## Au1 B8 Fe1 (#12)
GGA-PBEsol results
remark: doubtful
ΔH$_{f}$: 0.24 eV/atom

## Ga1 Mg6 Sb1 (#187)
r2SCAN+SOC results
remark: doubtful: it includes the strain energy of another functional's geometry
ΔH$_{f}$: -0.11 eV/atom

## NbMoS3Se (P3m1)
LDA results
remark: doubtful: it includes the strain energy of another functional's geometry
ΔH$_{f}$: -1.07 eV/atom

## Cd1 Mn1 S1 Se1 (#160)
SevenNet-0 (machine-learned potential) results
ΔH$_{f}$: -0.45 eV/atom

## Cr1 Mn1 O3 (#146)
GGA-PBE results
ΔH$_{f}$: -1.81 eV/atom

## Ca1 F6 Rb2 Zn1 (#123)
GGA-PBEsol results
ΔH$_{f}$: -3.00 eV/atom

## Co5 Mn2 Pt3 (#156)
GGA-PBEsol results
remark: doubtful
ΔH$_{f}$: 0.09 eV/atom

## B1 C2 N1 (#25)
SevenNet-l3i5 (machine-learned potential) results
ΔH$_{f}$: -0.19 eV/atom

## In1 Lu1 O3 (#148)
GGA-PBEsol results
ΔH$_{f}$: -2.61 eV/atom

## Sn2MgIn (Fm-3m)
GGA-PBE results
ΔH$_{f}$: 0.01 eV/atom

## Ta3Ti (Cmmm)
PET-MAD-S 1.6 (machine-learned potential) results
ΔH$_{f}$: 0.03 eV/atom

## N1 Na2 Nb1 O6 (#155)
MACE-MPA-0+D3(BJ) (machine-learned potential) results
ΔH$_{f}$: -1.50 eV/atom

## ordered Ge$_{0.25}$Si$_{0.75}$ (#10)
optB88-vdW results
ΔH$_{f}$: 0.02 eV/atom

## Pt3NiGeSi3 (Pm)
GGA-PBEsol results
ΔH$_{f}$: -0.63 eV/atom

## Nb$_{4}$C$_{3}$Si MAX phase
PET-OMat-S (machine-learned potential) results
ΔH$_{f}$: -0.55 eV/atom

## ordered In$_{0.5}$Al$_{0.5}$N (#187)
MACE-MPA-0 (machine-learned potential) results
ΔH$_{f}$: -0.33 eV/atom